Calculated properties

formula & symmetry & case & lab value & method & remark & result \\
\hline
gaseous Ga2(C7H10F6NO2)2(Me)4 (C7H10F6NO2 has SMILES COCCNCC([O-])(C(F)(F)F)C(F)(F)F) & - & from the crystal with space group P21/c, 2 formula units per primitive cell, hypothetical packing copied from the In analogue & - & rev-vdW-DF2 & the molecule's bonds changed as the crystal relaxed, so its structure may be wrong & total dipole moment 3.36 D; mean bond length ⟨d(Ga–O)⟩ 2.222 angstrom; mean bond length ⟨d(Ga–C)⟩ 1.972 angstrom; mean bond length ⟨d(Ga–N)⟩ 2.258 angstrom \\
amorphous InGaZnO4 (cooled at 270 K/ps) & - & In atom (bonded to 6 O; 3.80 Å from the defect) at an O vacancy (charge +2; the missing O was bonded to 1 In, 2 Ga and 1 Zn; nearest metals Ga at 2.1 Å, In at 2.2 Å, Ga at 2.3 Å, Zn at 2.4 Å and Ga at 3.6 Å) & - & DFT (r2SCAN) & such values missed their lab check, which had only other elements; a learned potential made the glass & ¹¹⁵In NQCC (C_Q) -258 MHz; electric field gradient asymmetry parameter 0.32 \\
amorphous HfO2 on amorphous InGa3Zn2O8 & - & mean line of the regular Zn atoms inside the amorphous InGa3Zn2O8 in a stack & - & HSE06 ΔSCF & one small model of the interface & Zn 2p3/2 core-electron binding energy (CEBE) relative to E$_v$ of amorphous InGa$_3$Zn$_2$O$_8$, after one-point calibration to experiment 1019.11 eV \\
OH-terminated amorphous HfO$_2$ (6.7 OH nm⁻²) & - & dichlorobis(cyclopentadienyl)hafnium adsorbed on a full inhibitor layer of aniline (bound by aniline + OH* → C6H6N* + H2O; 4.2 per nm²), A = 1.19 nm² per cell & - & transition-state theory on optB88-vdW//r2SCAN+rVV10 & not checked against measurements; one patch of a glass that a learned potential made; with estimated vibrations & Arrhenius E$_a$ for molecular desorption at 250 °C 0.78 eV; decadic logarithm of the molecular desorption rate constant in s⁻¹ at 150 °C 8.3; decadic logarithm of the molecular desorption rate constant in s⁻¹ at 250 °C 10.1; decadic logarithm of the molecular desorption rate constant in s⁻¹ at 350 °C 11.3 \\
cubic BAs & F-43m & interstitial Na, in the lowest form on its migration path & - & hybrid DFT (HSE06) & not checked against measurements & isotropic elastic dipole in charge state +1 with the Fermi level at the VBM (positive for lattice expansion) 15.2 eV \\
bare β-Si3N4(0001) & - & surface N atom (bonded to H and 2 Si; 0.4 Å below the adsorbate-free surface's top heavy atom) beside reacted SiMe3(NMe2) (split into C4H11NSi (on N and Si), H (on N) and CH3 (on Si)), coverage 0.67 per nm² & - & r2SCAN on r2SCAN+rVV10 geometries & the surface is metastable, as it has a lower form; other products may be lower & Bader charge on N in the ground state -1.95 e; final-state partial charge on N from Bader analysis, including the charge of the core hole -1.56 e \\
pristine (100) surface of TiN & - & reaction RuCp2 → C10H9Ru* + H* (by C-H scission, with the H going to the surface's N; RuCp2 = bis(cyclopentadienyl)ruthenium) at a full inhibitor layer of aniline (bound by aniline → C6H6N* + ½ H2; 4.5 per nm²), A = 1.78 nm² per cell & - & rev-vdW-DF2//r2SCAN+rVV10 & not checked against measurements; from a constrained structure, not a true saddle; its electronic state is in doubt & transition-state energy relative to the adsorbed state 4.92 eV \\
Y_Zr–V_O complex at the 180° (010) domain wall in orthorhombic Pca2_1 ZrO$_2$ & - & DW with no tetragonal-mode reversal or polar-layer shift, charge state +1, complex at (0, 0, 0) and (-0.25, -0.25, -0.25) of the nonpolar parent, 3-coordinate O site, 54 Å² of DW per complex & - & r2SCAN on r2SCAN+rVV10 geometries & not checked against measurements; the defect's form is only metastable; uncorrected for its images' field, which can attract the wall & absolute energy difference between the two domains 0.028 eV \\
pristine C54 TiSi$_2$(001) & - & O atom (bonded to H and O, and to Ti of the surface) of intact adsorbed H2O2, adsorbate coverage of 0.64 per nm² & - & RPBE ΔSCF on r2SCAN+rVV10 geometries & not checked against measurements; the thin slab distorts; the surface is metastable, as it has a lower form; at best metastable, as a reacted form is lower & O 1s core-level shift relative to O bonded to H and O in gas-phase H$_2$O$_2$ (adsorbate-free surface's work function added) -4.15 eV \\
vapor-phase SiF$_2$ insertion into a bond of MoO$_2$Br$_2$ producing MoO$_2$(SiBrF$_2$)Br & - & - & - & PBE0-D3(BJ)//ωB97X-D3(BJ) & the same calculation in ωB97M-V missed its lab check on transition metals' reaction enthalpies; a species has a lower, rearranged form & ΔH of reaction at 298 K -107.7 kJ mol⁻¹ \\
the aqueous equilibrium C2H3N3 ⇌ C2H2N3⁻ + H⁺ & - & ligand, in any protonation state: 1,2,4-triazole & - & r2SCAN-D4/SMD//B3LYP-D4 with 12 explicit outer waters & the method's mean absolute error on like measurements is 2.0 log units & acid dissociation constant (pKa) at 25 °C 8.2 \\
F-loss channel forming HfF(OH)$_2$⁻ in DEA to gaseous HfF$_2$(OH)$_2$ & - & - & - & r2SCAN-D4//ωB97X-D3(BJ) & not checked against measurements & E$_{th}$ (thermochemical, 0 K) 6.35 eV \\
stack of monoclinic HfO2(010) between TiN(001) electrodes with 3.7 more O per nm² & - & at interface 1 & - & DFT (r2SCAN) & one small model of the interface & areal number density of Ti-O interface bonds (electrode to oxide) 11.2 per nm²; mean electrode-to-oxide Ti-O bond length 1.94 angstrom \\
the second transition state in the aqueous cleavage of the Si-N bond of Si(NH2)2F-NHSiH3 (a cluster model of silicon nitride) by OH⁻ with N(CH3)4⁺ & - & 3 further explicit waters, etchant at 1 mol/L, its parts already together, associative path; at this point: H transfer & - & ωB97M-V/SMD//B3LYP-D4 & - & Wiberg index of the scissile Si–N bond to the leaving group 0.45; IAO partial charge of the central Si 1.78 e; charge of the departing N atom in the intrinsic atomic orbital basis -1.05 e \\
gas-phase reaction SiH3(CF3) → SiH2(CF3) + H & - & - & - & r2SCAN-D4//PBE0-D3(BJ) & - & BDE_298 370.6 kJ mol⁻¹ \\
one helium atom on suspended defect-free monolayer 1H-WS$_2$ & - & - & - & transition-state theory on RPBE-D3(0) on r2SCAN+rVV10 geometries & not checked against measurements; rough, by a factor of ten or more; no tunnelling & log10(k/s⁻¹) for crossing the permeation barrier, per pore, from the gas at 1 bar and 25 °C -96.2; log10(k/s⁻¹) for crossing the permeation barrier, per pore, from the gas at 1 bar and 400 °C -39.0 \\
monoclinic Al$_7$BN$_8$ & Cm, No. 8 & substitutional Ta impurity at the B site (Ta$_{B}$), chemically ordered alloy & - & r2SCAN with HSE06 band edges & the carriers may be the host's own; a charge may not be stable & lowest thermodynamically stable charge state -1 e \\
c-C(CF$_3$)CHC(CF$_3$)OSiO/Cu(111) & - & - & - & RPBE//rev-vdW-DF2 & the same calculation in rev-vdW-DF2 missed its lab check & formation energy with respect to gaseous HF, CH$_4$, H$_2$O, SiH$_4$ and H$_2$ 11.02 eV \\
cubic diamond (C) & - & divacancy (V2) (V$_{C}$–V$_{C}$), lowest-energy configuration for each charge state & - & hybrid DFT (HSE06) & the spin is unsure & transition level ε(-1/0) measured from the VBM 2.34 eV; rate of change with pressure of E$_T$ − E$_V$ for the (0/-1) level -1 meV/GPa; ∂(E$_{CBM}$ − ε(0/-1))/∂P 6 meV/GPa \\
dissociative electron ionisation of an isolated SiFBrI molecule giving neutral SiFI, Br⁺ and 2 outgoing electrons & - & - & - & ωB97M-V//ωB97X-D3(BJ) & not checked against measurements & E$_{th}$ (thermochemical, 0 K) 13.67 eV \\
the gas-phase dissociative electron attachment e⁻ + CF3OCHF2 → CF3O + CHF2⁻ & - & parent molecule: difluoromethyl trifluoromethyl ether & - & r2SCAN-D4//ωB97X-D3(BJ) & not checked against measurements & E$_{th}$ (thermochemical, 0 K) 3.71 eV \\
initially bare bixbyite Y$_2$O$_3$(111) surface at an adsorbed HF coverage of 6.2 nm⁻² & - & reaction HF(g) → HF(surface, split or whole), surface area of 1.94 nm² per cell & - & r2SCAN+rVV10 & not checked against measurements; a rebuilt layer, which a real surface needn't reach & average ΔE of reaction over the coverage range from zero to the present coverage -2.41 eV; avg. reaction energy, initial coverage 4.6 nm⁻², final coverage as stated -1.89 eV \\
monolayer BN on a polar monolayer of CuInP2Se6 & - & √7×√7 on 1×1 cells, rotated by 19°, the polar layer strained to fit, the polar layer's dipole towards BN, which lies on its side with the Cu & - & rev-vdW-DF2 with spin-orbit coupling & not checked against measurements & valence band maximum relative to the vacuum above (at Γ in the supercell's folded zone) -5.570 eV; projected weight of the highest-energy valence band state on layer 1 from the bottom 100 %; projected weight of the highest-energy valence band state on layer 2 from the bottom 0.00 %; E$_{CBM}$ − E$_{vac}$ (top-side vacuum, Γ of the supercell BZ) -4.848 eV; projected weight of the lowest-energy conduction band state on layer 1 from the bottom 99 %; projected weight of the lowest-energy conduction band state on layer 2 from the bottom 1 % \\
adsorbed PH on Al/Co-terminated CoAl(110) & - & - & - & rev-vdW-DF2 & this method missed its lab check & ΔE$_{form}$ (ref. PH$_3$(g) and H$_2$(g)) -1.61 eV \\
a bilayer of α-In2Se3-type Ga2Se3 (fourfold side up) on α-In2Se3-type Ga2Se3 (fourfold side down) in AbBcA BaCcB stacking & - & sites lettered from the bottom, anions in capitals & - & HSE06 on r2SCAN+rVV10 geometries & not checked against measurements & theoretical bandgap 1.71 eV \\
wurtzite BeO & P63mc & - & thermal conductivity 2.5 W/(cm K) (approximate) & HSE06 (partly with r2SCAN force constants) + Boltzmann transport (3- and 4-phonon and isotope scattering) & not checked against measurements & phonon thermal conductivity normal to the c-axis at 300 K 380 W/m·K; lattice contribution to the thermal conductivity in the c direction at 300 K 387 W/m·K \\
free-standing SnO$_2$(100) thin film (rutile, P42/mnm, 6 cation layers) & - & 2 by 1 cell, each surface having taken up 2 HF for every 30 Å² & - & r2SCAN+rVV10 & not checked against measurements & surface stress along the 6.40 Å cell edge (tensile positive) -0.14 N/m; in-plane surface stress normal to the 6.40 Å lattice vector (positive = tensile) 0.94 N/m; absolute value of the shear surface stress τ$_{xy}$ with x parallel to the 6.40 Å lattice vector 0.00 N/m \\
CH$_2$C(CH)OH/Ru(10-15) & - & - & - & rev-vdW-DF2 & - & shortest C–Ru bond length between adsorbate and surface 2.06 angstrom; shortest O–Ru bond length between adsorbate and surface 2.39 angstrom; d$_{max}$(C-H) within the adsorbate 1.14 angstrom; longest C–C bond in the adsorbed species 1.44 angstrom; C-O bond length of the adsorbed species 1.40 angstrom; O-H bond length of the adsorbed species 1.01 angstrom \\
amorphous sp²-bonded BN & - & one NH3 molecule & - & transition-state theory on rev-vdW-DF2 on r2SCAN+rVV10 geometries & not checked against measurements; the glass is a bond-switching model; may hold only below about 10^-11 Pa; for the intact gas, which may also react with the glass; uncertain by an order of magnitude or more; a real film may be far more permeable; in some cells a lower path may be missing, or the barrier is only a lower bound for its path, or one of the path's saddles is unconfirmed, so the barrier may be too low & common logarithm of the infinite-dilution permeability in mol m⁻¹ s⁻¹ Pa⁻¹ at T = 25 °C (median of 5 supercells) -57.7 \\
CoCp2 adsorbed on bare RuAl(110) & - & intact molecule, surface coverage 1.00 nm^-2 & - & vdW-DF2 & partly dissociated, with a bond stretched by over 18%; at best metastable, as a reacted form is lower in r2SCAN+rVV10 & shortest bond from adsorbate Co to surface Al 2.44 angstrom \\
divacancy formed by removing one W atom and an adjacent S atom from a freestanding 2H-WS$_2$ monolayer & - & - & - & hybrid DFT (HSE06) & such sites, shapes and spins missed their lab check & total spin magnetisation (q = +1) 1 Bohr magnetons; total spin magnetisation (q = 0) 0.0 Bohr magnetons; total spin magnetisation (q = -1) 1 Bohr magnetons; total spin magnetisation (q = -2) 0.0 Bohr magnetons \\
single P-for-Al substitution 4.9 Å under the mixed Al–Sc termination of Al$_3$Sc(111) & - & - & - & rev-vdW-DF2 & this method missed its lab check on pure metals & reaction energy of P-for-Al substitution by PH$_3$ gas, with 3/2 H$_2$(g) and solid Al as by-products -0.39 eV \\